{"compound": "a single Sn adatom at an A step (with a square microfacet) of Ir(111)", "method": "transition-state theory on PBEsol with r2SCAN+rVV10's prefactor", "remark": "the same calculation in r2SCAN+rVV10 missed its lab check on barriers", "on-terrace surface-diffusion hopping rate per path at 25 °C [s⁻¹]": 5e+09, "on-terrace surface-diffusion hopping rate per path at 100 °C [s⁻¹]": 1.6e+10, "on-terrace surface-diffusion hopping rate per path at 250 °C [s⁻¹]": 5.8e+10}
{"compound": "gas-phase dissociation SnCl2(NMe3) → SnCl(NMe3) + Cl", "method": "CCSD(T)//ωB97X-D3(BJ)", "remark": "not checked against measurements", "bond dissociation energy at 0 K [eV]": 4.16}
{"compound": "MgZnSe2", "space_group": "P-4m2", "system": "Ni on Mg's site, an ordered alloy, with the pure elements as reservoirs", "method": "r2SCAN+rVV10 with HSE06 band edges", "remark": "not checked against measurements", "formation energy with the Fermi level at midgap [eV]": 2.74, "energetically most favorable charge state, Fermi level halfway between VBM and CBM [e]": 0.00}
{"compound": "B3 AlAs", "system": "Si-O pair (Si(Al)–O(As)), defect charge 0, point group C3v", "method": "r²SCAN", "O–Al separation averaged over 3 neighbours of the defect's oxygen atom (64-site supercell, single-k-point sampling) [Å]": 1.897, "Si–As separation averaged over 3 neighbours of the defect's silicon atom (64-site supercell, single-k-point sampling) [Å]": 2.446, "net spin magnetic moment [μ_B]": 0}
{"compound": "CH3NC(CH3)NCH* → CH3NC(CH3)N* + CH* on Al-terminated NiAl(100)", "method": "harmonic transition-state theory on rev-vdW-DF2", "remark": "this method missed its lab check on barriers", "log10 of the rate constant of the forward reaction in s⁻¹ at 200 °C": 6.4, "log10 of the rate constant of the forward reaction in s⁻¹ at 300 °C": 7.5, "log10 of the rate constant of the forward reaction in s⁻¹ at 400 °C": 8.3, "log10 of the reverse rate constant in s⁻¹ at 300 °C, per site at unit coverages": -4.2}
{"compound": "amorphous In-Zn mixed oxide with a molar In-to-Zn ratio of 1:5", "system": "Zn atom (bonded to 4 O; 3.66 Å from the defect) at interstitial H (charge -1; as H on metal; nearest metals Zn at 1.6 Å, In at 1.9 Å, Zn at 2.2 Å, Zn at 3.1 Å and In at 3.2 Å)", "method": "HSE06 on r2SCAN geometries", "remark": "such values missed their lab check; a learned potential made the glass; usually not the lowest form at this charge; includes a lasting rearrangement of the glass", "⁶⁷Zn C_Q [MHz]": 25.5}
{"compound": "β-Si3N4(0001) with 6.0 OH and 6.0 NH per nm²", "system": "gain peak (mostly the antisymmetric N-C stretch of CH3 bonded to N) in the infrared difference spectrum (after less before, reacting groups only, field normal to the surface, 20 cm-1 line width) of the step O-H* + Hf(NMe2)4 → O-Hf(NMe2)3* + HNMe2, 1.5 nm² cell", "method": "r2SCAN+rVV10", "remark": "not checked against measurements; the product may have lower forms", "height-matched single-line IR intensity gained per simulation cell [km/mol]": 23}
{"compound": "monoclinic HfO2", "space_group": "P2_1/c", "system": "Ti-In pair (Ti(Hf)–In(Hf)), charge 0, spin 1/2, about C1 symmetry, nucleus: Hf with 7 O at 2.04 to 2.21 Å, 2.21 Å from the atom with the most spin", "method": "DD-PBE0 on HSE06 geometries", "remark": "hardly checked against measurements for such a metal; a lower, rearranged state exists; the isotropic part lacks core polarization", "isotropic component of the ¹⁷⁷Hf hyperfine tensor [MHz]": -14.8, "dipolar ¹⁷⁷Hf hyperfine coupling constant T (A∥ = a_iso + 2T) [MHz]": -0.64}
{"compound": "V_O in a-In-Hf-Zn-O (In:Hf:Zn = 3:1:2)", "system": "n = 23 electron-trap sites, EF = E_CBM", "method": "HSE", "remark": "a learned potential made the glass; not checked against measurements", "share of sites most stable in charge state +2 [%]": 74, "share of sites most stable in charge state 0 [%]": 26}
{"compound": "a-InGaZnO (In:Ga:Zn = 3:1:1)", "system": "O atom (bonded to 4 In; 3.89 Å from the defect) at an O vacancy (charge +2; the missing O was bonded to 4 In; nearest metals In at 2.2 Å, In at 2.4 Å, In at 2.5 Å, In at 2.8 Å and Zn at 3.3 Å)", "method": "HSE06 on r2SCAN geometries", "remark": "such values missed their lab check; a learned potential made the glass; includes a lasting rearrangement of the glass", "¹⁷O quadrupolar coupling constant C_Q [MHz]": -2.79}
{"compound": "hexagonal Ru", "space_group": "P6_3/mmc", "system": "decohesion at a (0001) layer of arsenic atoms substituting for ruthenium, Γ_As = 3.95 nm⁻² (1 per 4 primitive 2D cells), cell charge q = 0, cleaved between atomic planes spaced by 2.13 Å", "method": "PBEsol on rescaled r2SCAN geometries", "remark": "the same calculation in r2SCAN missed its lab check; may be of another magnetic state", "E_seg per As atom (bulk → relaxed cleavage surface, negative values weaken cohesion) [eV]": -1.98, "relative change in relaxed W_sep vs. the pure crystal [%]": -20.7}
{"compound": "ordered Hf0.5Zr0.5O2", "space_group": "Pc", "system": "Ti-C pair (Ti(Hf)–C(O)), atomically ordered alloy, global-minimum geometry for each charge state q", "method": "DD-r2SCAN", "remark": "its two charges lie on unlike sites or axes; not checked against measurements", "trap level Et − Ev (+2/-2) [eV]": 3.66, "pressure coefficient of the energy separation from the VBM up to the (+2/-2) level [meV/GPa]": 7, "d(EC − ET)/dp, +2/-2 level [meV/GPa]": 6}
{"compound": "non-crystalline InGaZnO4 formed by cooling at 270 kelvin per picosecond", "system": "O atom (bonded to 1 In, 1 Ga and 2 Zn; 2.81 Å from the defect) at two interstitial H from a split H2 (charge 0; as one H on metal and a hydroxyl; the metals nearest to either H are Zn at 1.7 Å, In at 2.1 Å, Zn at 2.5 Å, Zn at 2.5 Å and In at 2.7 Å)", "method": "r²SCAN", "remark": "not checked against measurements; a learned potential made the glass; with the core hole its sign may differ", "initial-state O 1s core-level binding energy shift relative to the O average in the defect-free film [eV]": -0.09, "initial-state O 1s core-level binding energy shift relative to the same atom in the defect-free structure [eV]": -0.07}
{"compound": "O diffusion along the coincidence interface between Mo (110) and Ru (0001)", "system": "15:16 coincidence cell, rotation angle 24.7°, Ru strained by 3% and 0.9%", "method": "GGA-PBEsol", "remark": "the same calculation in r2SCAN missed its lab check; an idealized interface", "barrier to interstitial diffusion of O along [-111] [eV]": 0.87, "barrier to interstitial diffusion of O along [1-12] [eV]": 0.87}
{"compound": "cubic C", "space_group": "Fd-3m", "system": "Mg-Ge pair (Mg(C)–Ge(C)), charge +1, spin 1/2, about Cs symmetry, nucleus: C with 4 C at 1.52 to 1.55 Å, 2.31 Å from the atom with the most spin, mean of 2 alike", "method": "PBEsol on HSE06 geometries", "isotropic ¹³C hyperfine coupling constant [MHz]": 12.3, "anisotropic ¹³C HFC A_aniso (A∥ = A_iso + 2A_aniso) [MHz]": 4.21, "Voronoi atomic spin population ρ [electrons]": 0.029}
{"compound": "the reaction HCHO* → CH2* + O* on Rh(111) precovered with 2.5 Me-amd per nm²", "system": "1.57 nm² cell, Me-amd: N,N'-dimethylacetamidinate", "method": "harmonic transition-state theory on RPBE//rev-vdW-DF2", "log10 of the rate constant of the forward reaction in s⁻¹ at 200 °C": 1.0, "log10 of the rate constant of the forward reaction in s⁻¹ at 300 °C": 3.2, "log10 of the rate constant of the forward reaction in s⁻¹ at 400 °C": 4.7, "log10 of the reverse rate constant in s⁻¹ at 300 °C, per site at unit coverages": 1.8}